Calculated properties

Q: What does r2SCAN give for O interstitial in a TiN(001)/amorphous HfO2/TiN(001) stack with 5.2 additional O per nm² (2.3 Å inside the electrode from interface 1, 8.6×10¹³ per cm²) (remark: one site in one model; the defect moves or rebonds away from this site; not checked against measurements)?
A: The formation energy with E_F at the electrode Fermi level, relative to O2 molecules is 0.48 eV.